DFT results

According to r2SCAN+rVV10, HfGeSi in Cmcm has a magnetization M of 0.0 Bohr magnetons per atom.
At the r²SCAN level, TiGe₇O₁₆ in P4̄ shows a κL along a at 300 K (BTE, r2SCAN) of 7.28 W/m-K, a κph(300 K) parallel to b from the Peierls–Boltzmann equation at the r²SCAN level of 7.28 W/m-K, a r2SCAN BTE lattice thermal conductivity along c at 300 K of 3.39 W/m-K, a phonon mean free path at 50% cumulative lattice thermal conductivity at 300 K (BTE, r2SCAN) of 16.0 nm, a κL (avg., isotopically pure, 300 K, r2SCAN-BTE) of 6.06 W/m-K and a r2SCAN BTE 4ph share of heat-carrying phonon scattering at T = 300 K of 44.0 %.
At the r2SCAN+U level, γ-Ti₃O₅ (remark: the magnetic order is undecided) shows a magnetization M of 0.2 Bohr magnetons per atom.
According to r2SCAN+U, Ni₇O₆(SeO₄) in R3̄m has a magnetization M of 0.0 Bohr magnetons per atom.
At the r²SCAN level, a (010) slab of sodium tin sulfide Na₂Sn₂S₃ in Cm shows a γ_surf of 0.5 J/m².
According to r2SCAN+rVV10, LaSbTe in Pnma has a Sb EFG Vzz of -46.41 10²¹ V/m², an antimony quadrupole asymmetry parameter of 0.14 and a highest zero-field quadrupole resonance frequency of antimony-121 of 182.1 MHz.
According to r2SCAN+U, the magnesium manganese oxide Mg₄MnO₅ in R3̄m (remark: without scattering by spins) has a κL along a at 300 K (BTE, r2SCAN+U) of 16.76 W/m-K, a r2SCAN+U phonon thermal conductivity in the b direction at 300 K from the Boltzmann transport equation of 16.76 W/m-K, a c-axis lattice thermal conductivity at 300 K from the Boltzmann transport equation with r2SCAN+U of 9.02 W/m-K, a largest principal value of the r2SCAN+U BTE lattice thermal conductivity tensor at 300 K of 16.76 W/m-K and a directionally averaged isotopically pure lattice thermal conductivity κ_lat at 300 K from the Boltzmann transport equation with r²SCAN+U of 14.94 W/m-K.
At the r²SCAN level, the palladium oxide PdO₂ in Pnnm shows an atomic volume of 10 Å³ per atom.
According to r²SCAN, SrC₆Cl in P3̄m1 has a D_calc of 2.79 g/cm3, an energy above the convex hull of competing phases of 33 meV per atom, a crystal binding energy relative to isolated atoms of 6.64 eV atom⁻¹ and an electronic DOS g(EF) of 0.08 per eV per atom.
According to r2SCAN+rVV10, KMoO3 in Pm-3m has a calculated VBM–CBM gap of 0.0 eV.
At the r²SCAN level, CsAuGe₂Cl₆ in Pa3̄ shows a magnetization M of 0.0 Bohr magnetons per atom.
According to r2SCAN+U, the niobium molybdenum oxide NbMoO₄ in P4̄2₁m has a bulk elastic modulus of 218 GPa.
According to r2SCAN+rVV10, a (112̄0) slab of Mg₄Te₃S in P3m1 has a γ_surf of 0.4 J/m².
At the Boltzmann equation in r2SCAN level, Sn₂GeO₆ in P4₂/mnm (temperature: 300) shows a BTE-calculated mean phonon thermal conductivity κph at 300 K using the r²SCAN functional of 28.60 W/m-K, a lattice thermal conductivity along the least conductive direction at 300 K (r2SCAN) of 26.9 W/m-K, a κL,max/κL,min at 300 K (r2SCAN, BTE) of 1.19, a mean ratio of phonon line width to phonon frequency at 300 K (DFT-BTE, r2SCAN) of 0.92 % and a proportion of κL due to wave-like phonon tunnelling at 300 K (Boltzmann equation, r2SCAN) of 1.55 %.
According to r2SCAN+rVV10 with independent particles and HSE06's gap, In₂PTe in P3̄m1 has a spread in the absorption edge across light polarizations of 0.54 eV, an electronic contribution to the relative permittivity at the independent-particle level of 9.44, a theoretical maximum solar cell efficiency for a film 500 nm thick of 26.1 % and an optical absorption coefficient α at 589 nm of 6.17 per μm.
According to r²SCAN, Y4GaS3 in Pm-3m has a D_calc of 4.86 g/cm3, an energy above the convex hull of competing phases of 8 meV per atom and an electronic DOS g(EF) of 0.26 per eV per atom.